Calculations on orthorhombic carbon dioxide (Pbcn, #60) (P = 4 GPa) with r2SCAN+D3(BJ)-ATM yield a computed minimum direct band gap of 7.500 eV.
Calculations on ZrPtS4 (P2/m) (-1% uniaxial strain along [001]) with optB88-vdW yield a computed minimum direct band gap of 0.905 eV.
Calculations on monoclinic ZnCdNbN$_3$ (Cm, #8) with hybrid DFT (HSE06) yield a computed minimum direct band gap of 3.170 eV and a median of the optical transition energies of 6.671 eV.
Calculations on orthorhombic Al$_5$NPAs$_3$ (Imm2, #44) (constrained to the Ga$_5$NPAs$_3$ lattice) with DFT (LDA) yield a computed minimum direct band gap of 0.845 eV.
With evGW0@r2SCAN, we obtain for orthorhombic SrTaNO$_2$ (Ima2, #46) (-4.5% (001) biaxial strain, out-of-plane dimension fixed) a computed minimum direct band gap of 2.108 eV. Experimentally, unstrained SrTaNO2 (perovskite, I4/mcm) has an optical gap of 2.1 eV (powder, 298 K, diffuse reflectance onset).
Calculations on tetragonal Ba$_2$HfGeO$_6$ (P4/mmm, #123) with evGW0@PBEsol yield a computed minimum direct band gap of 5.246 eV and a median of the optical transition energies of 11.67 eV.
Calculations on triclinic C$_{11}$H$_7$AuIN (P-1, #2) with HSE03 yield a computed minimum direct band gap of 3.252 eV.
With hybrid DFT (HSE06), we obtain for rhombohedral Ti$_4$Te$_3$SeH$_4$I$_4$ (R3m, #160) a computed minimum direct band gap of 1.971 eV.
With B1WC, we obtain for tetragonal GaBN$_2$ (P-4m2, #115) (+2% [110] uniaxial strain) a computed minimum direct band gap of 4.685 eV.
With hybrid DFT (HSE06), we obtain for tetragonal KGaGeO$_4$ (I-4, #82) (-2% [110] uniaxial strain) a computed minimum direct band gap of 3.871 eV.
With sX-LDA, we obtain for Cs2HfBr5I (I4mm) (-1% biaxial strain in the (110) plane) a computed minimum direct band gap of 3.284 eV.
Calculations on rhombohedral HgPb$_4$Se$_5$ (R-3m, #166) with TPSS yield a computed minimum direct band gap of 0.480 eV.
Calculations on Cs3K2AgSb2 (R-3m) with evGW0@PBEsol yield a computed minimum direct band gap of 2.159 eV.
With CAM-B3LYP, we obtain for monoclinic Sn$_3$PbO$_8$ (Pm, #6) ((001) in-plane biaxial strain of -2%) a computed minimum direct band gap of 5.009 eV and a median of the optical transition energies of 12.84 eV.
Calculations on trigonal In$_3$Al$_3$P$_2$As$_4$ (P3m1, #156) with r2SCANh yield a computed minimum direct band gap of 1.507 eV and a median of the optical transition energies of 4.978 eV.
Calculations on monoclinic lead(II) oxalate (C2/c, #15) with mBJ yield a computed minimum direct band gap of 4.148 eV.
Calculations on Ag3PTe2S2 (Pc) with PBE0 yield a computed minimum direct band gap of 2.442 eV.
With PBEsol+D3(BJ), we obtain for SrGeF (R-3m) (+6.75% shear strain between [1-100] and [11-20]) a computed minimum direct band gap of 0.341 eV.
Calculations on tetragonal Rb$_4$HfSe$_4$ (I-42m, #121) ((001) in-plane biaxial strain of +0.75%) with DFT (r2SCAN) yield a computed minimum direct band gap of 2.671 eV.
Calculations on monoclinic Mg$_2$PbZnS$_4$ (Pm, #6) with hybrid DFT (HSE06) yield a computed minimum direct band gap of 2.735 eV and a median of the optical transition energies of 6.623 eV.
Calculations on 21R-SiC (R3m) (+6.75% shear strain between [1-100] and [11-20]) with vdW-DF3-opt2 yield a computed minimum direct band gap of 2.729 eV. Measurements on unstrained SiC (cubic, F-43m) find a smallest direct gap of 6.0 eV (300 K).
Calculations on rhombohedral RbBiCl$_6$ (R-3m, #166) (constrained to the CsBiCl$_6$ lattice) with hybrid DFT (HSE06) yield a computed minimum direct band gap of 1.986 eV.
With r2SCANh, we obtain for Al2Te2S3 (C2/m) a computed minimum direct band gap of 1.576 eV.
Calculations on monoclinic HfSnPt$_2$Se$_8$ (P2/m, #10) (+1.5% (001) biaxial strain, out-of-plane dimension fixed) with hybrid DFT (HSE06) yield a computed minimum direct band gap of 1.308 eV.